Computed values

interstitial Zn atom in amorphous hydrogenated silicon nitride, a-SiN:H, containing 20 at.% H, charge +2, Fermi level at the gap centre, ⟨lowest-energy site⟩ averaged over the simulation cells | HSE06 on r2SCAN geometries (remark: not checked against measurements; the glass is a bond-switching model; the guest binds to a flaw of the glass in some cells) | solution energy relative to a free zinc atom: 0.69 eV